DFT results

Task: estimate the r2SCAN with a full core hole result for an O atom (neighbours Ga at 1.82 Å (which has 4 O), In at 2.10 Å (4 O), In at 2.23 Å (5 O); 3.16 Å from the defect) at an O vacancy (charge +2; the missing O was bonded to 1 In and 2 Zn; nearest metals In at 2.3 Å, Zn at 2.5 Å, Zn at 2.8 Å, Ga at 3.2 Å and Ga at 3.4 Å) in low-density a-InGaZnO4 model with ρ = 4.75 g·cm⁻³ (remark: such values missed their lab check; a learned potential made the glass).
Answer: change in oxygen K-edge X-ray absorption onset energy from that of the same atom without the defect -0.89 eV and O K-edge NEXAFS centroid shift referenced to the same atom without the defect -0.04 eV